Simulation summary

Q: What does r2SCAN+D3(BJ) give for an isolated sheet of triclinic ZnPS3 [P-1] (1 layer)?
A: The mean electron mass is 0.62 electron masses.